When SnSi$_{3}$ in No. 115 is calculated with GFN1-xTB (tight binding), the c$_{44}$ is 38.77 GPa, the Poisson's ratio ν$_{H}$ in the Hill approximation is 0.320, the H$_{V}$ (empirical estimate) is 4.963 GPa, the aggregate compressional wave velocity V$_{P}$ is 5.957 km s⁻¹, the transverse sound velocity v$_{t}$ of the polycrystalline aggregate is 3.067 km s⁻¹ and the Debye characteristic temperature from elastic data is 353.9 K.
We ran MACE-MPA-0 (machine-learned potential) on CrW$_{4}$TaN$_{6}$ in No. 187 and found that its c$_{44}$ is 129.7 GPa, its Poisson's ratio ν$_{H}$ in the Hill approximation is 0.318, its aggregate compressional wave velocity V$_{P}$ is 6.261 km s⁻¹, its transverse sound velocity v$_{t}$ of the polycrystalline aggregate is 3.237 km s⁻¹ and its Debye characteristic temperature from elastic data is 502.4 K.
When Ni3IrPt4 in I4/mmm is calculated with SevenNet-l3i5 (machine-learned potential), the c$_{44}$ is 116.0 GPa, the Poisson's ratio ν$_{H}$ in the Hill approximation is 0.351, the aggregate compressional wave velocity V$_{P}$ is 4.598 km s⁻¹, the transverse sound velocity v$_{t}$ of the polycrystalline aggregate is 2.203 km s⁻¹ and the Debye characteristic temperature from elastic data is 306.8 K.
When ZnLuPO in No. 166 is calculated with MACE-MPA-0 (machine-learned potential), the c$_{44}$ is 44.85 GPa, the Poisson's ratio ν$_{H}$ in the Hill approximation is 0.291, the aggregate compressional wave velocity V$_{P}$ is 4.931 km s⁻¹, the transverse sound velocity v$_{t}$ of the polycrystalline aggregate is 2.676 km s⁻¹ and the Debye characteristic temperature from elastic data is 352.7 K.
We ran Stillinger-Weber (force field) on Zn$_{2}$Hg$_{2}$SSe$_{3}$ in No. 160 and found that its c$_{44}$ is 21.00 GPa, its Poisson's ratio ν$_{H}$ in the Hill approximation is 0.332, its aggregate compressional wave velocity V$_{P}$ is 3.765 km s⁻¹, its transverse sound velocity v$_{t}$ of the polycrystalline aggregate is 1.889 km s⁻¹ and its Debye characteristic temperature from elastic data is 217.1 K.
We ran SevenNet-l3i5 (machine-learned potential) on Sc$_{2}$PAlO$_{6}$ in No. 146 and found that its c$_{44}$ is 21.79 GPa, its Poisson's ratio ν$_{H}$ in the Hill approximation is 0.371, its aggregate compressional wave velocity V$_{P}$ is 6.678 km s⁻¹, its transverse sound velocity v$_{t}$ of the polycrystalline aggregate is 3.025 km s⁻¹ and its Debye characteristic temperature from elastic data is 448.3 K.
When Al$_{2}$RuRh$_{4}$Cr in No. 123 is calculated with SevenNet-l3i5 (machine-learned potential), the c$_{44}$ is 111.8 GPa, the Poisson's ratio ν$_{H}$ in the Hill approximation is 0.348, the aggregate compressional wave velocity V$_{P}$ is 5.624 km s⁻¹, the transverse sound velocity v$_{t}$ of the polycrystalline aggregate is 2.714 km s⁻¹ and the Debye characteristic temperature from elastic data is 377.9 K.
We ran DFT-r2SCAN on MnK$_{2}$Br$_{4}$ in No. 139 (on the lattice of Rb2MnBr4) and found that its c$_{44}$ is 6.15 GPa, its maximum local spin moment is 4.630 μ_B, its Poisson's ratio ν$_{H}$ in the Hill approximation is 0.263, its aggregate compressional wave velocity V$_{P}$ is 2.832 km s⁻¹, its transverse sound velocity v$_{t}$ of the polycrystalline aggregate is 1.606 km s⁻¹ and its Debye characteristic temperature from elastic data is 163.0 K.
We ran MACE-MPA-0 (machine-learned potential) on IrHf$_{2}$Ge$_{2}$ in No. 127 and found that its c$_{44}$ is 101.8 GPa, its Poisson's ratio ν$_{H}$ in the Hill approximation is 0.299, its aggregate compressional wave velocity V$_{P}$ is 4.503 km s⁻¹, its transverse sound velocity v$_{t}$ of the polycrystalline aggregate is 2.409 km s⁻¹ and its Debye characteristic temperature from elastic data is 310.2 K.
We ran PET-OMAD-S (machine-learned potential) on Ti5Al3C in P63/mcm and found that its c$_{44}$ is 67.71 GPa, its Poisson's ratio ν$_{H}$ in the Hill approximation is 0.250, its aggregate compressional wave velocity V$_{P}$ is 6.868 km s⁻¹, its transverse sound velocity v$_{t}$ of the polycrystalline aggregate is 3.966 km s⁻¹ and its Debye characteristic temperature from elastic data is 533.0 K.
When ReNb$_{8}$ in No. 139 is calculated with GFN1-xTB (tight binding), the c$_{44}$ is 54.73 GPa, the Poisson's ratio ν$_{H}$ in the Hill approximation is 0.309, the aggregate compressional wave velocity V$_{P}$ is 4.189 km s⁻¹, the transverse sound velocity v$_{t}$ of the polycrystalline aggregate is 2.203 km s⁻¹ and the Debye characteristic temperature from elastic data is 277.8 K.
When SrAgGa3 in I4mm is calculated with PET-OMat-S (machine-learned potential), the c$_{44}$ is 21.63 GPa, the Poisson's ratio ν$_{H}$ in the Hill approximation is 0.314, the aggregate compressional wave velocity V$_{P}$ is 3.548 km s⁻¹, the transverse sound velocity v$_{t}$ of the polycrystalline aggregate is 1.847 km s⁻¹ and the Debye characteristic temperature from elastic data is 218.7 K.
When LaKSSe in No. 160 is calculated with MACE-MPA-0 (machine-learned potential), the c$_{44}$ is 16.36 GPa, the Poisson's ratio ν$_{H}$ in the Hill approximation is 0.246, the aggregate compressional wave velocity V$_{P}$ is 3.868 km s⁻¹, the transverse sound velocity v$_{t}$ of the polycrystalline aggregate is 2.244 km s⁻¹ and the Debye characteristic temperature from elastic data is 235.5 K.
When Al$_{5}$PdY in No. 123 is calculated with PET-OMAD-S (machine-learned potential), the c$_{44}$ is 54.52 GPa, the Poisson's ratio ν$_{H}$ in the Hill approximation is 0.251, the aggregate compressional wave velocity V$_{P}$ is 6.064 km s⁻¹, the transverse sound velocity v$_{t}$ of the polycrystalline aggregate is 3.498 km s⁻¹ and the Debye characteristic temperature from elastic data is 441.5 K.
When V2Fe2Co3 in R3m is calculated with SevenNet-0 (machine-learned potential), the c$_{44}$ is 42.22 GPa, the Poisson's ratio ν$_{H}$ in the Hill approximation is 0.398, the aggregate compressional wave velocity V$_{P}$ is 5.938 km s⁻¹, the transverse sound velocity v$_{t}$ of the polycrystalline aggregate is 2.446 km s⁻¹ and the Debye characteristic temperature from elastic data is 362.8 K.
When Cu$_{9}$FeTi$_{2}$ in No. 123 (on the lattice of Ti2FeNi9) is calculated with PET-OMat-S (machine-learned potential), the c$_{44}$ is 86.94 GPa, the Poisson's ratio ν$_{H}$ in the Hill approximation is 0.400, the aggregate compressional wave velocity V$_{P}$ is 5.635 km s⁻¹, the transverse sound velocity v$_{t}$ of the polycrystalline aggregate is 2.301 km s⁻¹ and the Debye characteristic temperature from elastic data is 343.9 K.
We ran PET-OMAD-S (machine-learned potential) on Ti3TaSn2 in P-3m1 and found that its c$_{44}$ is 41.33 GPa, its Poisson's ratio ν$_{H}$ in the Hill approximation is 0.329, its aggregate compressional wave velocity V$_{P}$ is 4.765 km s⁻¹, its transverse sound velocity v$_{t}$ of the polycrystalline aggregate is 2.404 km s⁻¹ and its Debye characteristic temperature from elastic data is 307.9 K.
When Co$_{2}$IrLu$_{3}$ in No. 164 is calculated with SevenNet-0 (machine-learned potential), the c$_{44}$ is 39.68 GPa, the Poisson's ratio ν$_{H}$ in the Hill approximation is 0.366, the aggregate compressional wave velocity V$_{P}$ is 3.659 km s⁻¹, the transverse sound velocity v$_{t}$ of the polycrystalline aggregate is 1.685 km s⁻¹ and the Debye characteristic temperature from elastic data is 215.4 K.
We ran SevenNet-l3i5 (machine-learned potential) on Zn$_{2}$CoMn in No. 139 (at 3 GPa) (remark: doubtful: it relaxed to a cell whose proportions differ from the given one's by over 8%) and found that its c$_{44}$ is 91.69 GPa and its Poisson's ratio ν$_{H}$ in the Hill approximation is 0.358.
When Al$_{2}$MnGeO$_{6}$ in No. 146 is calculated with DFT-r2SCAN, the c$_{44}$ is 96.06 GPa, the maximum local spin moment is 4.256 μ_B, the Poisson's ratio ν$_{H}$ in the Hill approximation is 0.283, the aggregate compressional wave velocity V$_{P}$ is 8.678 km s⁻¹, the transverse sound velocity v$_{t}$ of the polycrystalline aggregate is 4.771 km s⁻¹ and the Debye characteristic temperature from elastic data is 752.0 K.
We ran DFT-r2SCAN on HfCr2In in P4/mmm (remark: not the ground state) and found that its c$_{44}$ is 99.28 GPa, its maximum local spin moment is 2.731 μ_B, its Poisson's ratio ν$_{H}$ in the Hill approximation is 0.234, its aggregate compressional wave velocity V$_{P}$ is 4.603 km s⁻¹, its transverse sound velocity v$_{t}$ of the polycrystalline aggregate is 2.713 km s⁻¹ and its Debye characteristic temperature from elastic data is 346.6 K.
When Ni$_{6}$TiAs in No. 123 is calculated with MACE-MPA-0 (machine-learned potential), the c$_{44}$ is 83.24 GPa, the Poisson's ratio ν$_{H}$ in the Hill approximation is 0.313, the aggregate compressional wave velocity V$_{P}$ is 5.854 km s⁻¹, the transverse sound velocity v$_{t}$ of the polycrystalline aggregate is 3.053 km s⁻¹ and the Debye characteristic temperature from elastic data is 448.2 K.
We ran PET-OMat-S (machine-learned potential) on Sn$_{2}$Hf$_{3}$O$_{10}$ in No. 166 and found that its c$_{44}$ is 156.8 GPa, its Poisson's ratio ν$_{H}$ in the Hill approximation is 0.322, its aggregate compressional wave velocity V$_{P}$ is 6.034 km s⁻¹, its transverse sound velocity v$_{t}$ of the polycrystalline aggregate is 3.089 km s⁻¹ and its Debye characteristic temperature from elastic data is 461.9 K.
When Hg5SeTe4 in I-4m2 is calculated with SevenNet-l3i5 (machine-learned potential), the c$_{44}$ is 17.50 GPa, the Poisson's ratio ν$_{H}$ in the Hill approximation is 0.348, the aggregate compressional wave velocity V$_{P}$ is 2.629 km s⁻¹, the transverse sound velocity v$_{t}$ of the polycrystalline aggregate is 1.271 km s⁻¹ and the Debye characteristic temperature from elastic data is 129.2 K.
When Ni$_{3}$Mn in No. 194 is calculated with PET-OMat-S (machine-learned potential), the c$_{44}$ is 67.76 GPa, the Poisson's ratio ν$_{H}$ in the Hill approximation is 0.288, the aggregate compressional wave velocity V$_{P}$ is 5.702 km s⁻¹, the transverse sound velocity v$_{t}$ of the polycrystalline aggregate is 3.114 km s⁻¹ and the Debye characteristic temperature from elastic data is 460.9 K.
When In$_{3}$CuP$_{2}$Te$_{2}$ in No. 115 is calculated with PET-MAD-S 1.6+D3(BJ) (machine-learned potential), the c$_{44}$ is 34.28 GPa, the Poisson's ratio ν$_{H}$ in the Hill approximation is 0.316, the aggregate compressional wave velocity V$_{P}$ is 4.054 km s⁻¹, the transverse sound velocity v$_{t}$ of the polycrystalline aggregate is 2.103 km s⁻¹ and the Debye characteristic temperature from elastic data is 232.4 K.
We ran SevenNet-l3i5 (machine-learned potential) on SnRbCsF$_{6}$ in No. 149 and found that its c$_{44}$ is 7.01 GPa, its Poisson's ratio ν$_{H}$ in the Hill approximation is 0.314, its aggregate compressional wave velocity V$_{P}$ is 2.684 km s⁻¹, its transverse sound velocity v$_{t}$ of the polycrystalline aggregate is 1.397 km s⁻¹ and its Debye characteristic temperature from elastic data is 159.1 K.
We ran PET-OMat-S (machine-learned potential) on Co5Al4Si in P4/mmm and found that its c$_{44}$ is 129.8 GPa, its Poisson's ratio ν$_{H}$ in the Hill approximation is 0.293, its aggregate compressional wave velocity V$_{P}$ is 6.894 km s⁻¹, its transverse sound velocity v$_{t}$ of the polycrystalline aggregate is 3.730 km s⁻¹ and its Debye characteristic temperature from elastic data is 550.4 K.
We ran PET-OMat-S (machine-learned potential) on ScTaZr6 in P-6m2 and found that its c$_{44}$ is 27.76 GPa, its Poisson's ratio ν$_{H}$ in the Hill approximation is 0.344, its aggregate compressional wave velocity V$_{P}$ is 4.392 km s⁻¹, its transverse sound velocity v$_{t}$ of the polycrystalline aggregate is 2.145 km s⁻¹ and its Debye characteristic temperature from elastic data is 253.6 K.
We ran PET-OMat-S (machine-learned potential) on CoSrS$_{2}$ in No. 129 and found that its c$_{44}$ is 16.82 GPa, its Poisson's ratio ν$_{H}$ in the Hill approximation is 0.316, its aggregate compressional wave velocity V$_{P}$ is 4.739 km s⁻¹, its transverse sound velocity v$_{t}$ of the polycrystalline aggregate is 2.460 km s⁻¹ and its Debye characteristic temperature from elastic data is 302.5 K.
We ran PET-OMat-S (machine-learned potential) on RhNiHf$_{2}$ in No. 123 and found that its c$_{44}$ is 48.16 GPa and its Poisson's ratio ν$_{H}$ in the Hill approximation is 0.437.
When ordered YHf₀.₅Ti₀.₅Zn₆ in P6̄m2, No. 187 is calculated with MACE-MPA-0 (machine-learned potential), the c$_{44}$ is 37.57 GPa, the Poisson's ratio ν$_{H}$ in the Hill approximation is 0.332, the aggregate compressional wave velocity V$_{P}$ is 3.858 km s⁻¹, the transverse sound velocity v$_{t}$ of the polycrystalline aggregate is 1.937 km s⁻¹ and the Debye characteristic temperature from elastic data is 251.3 K.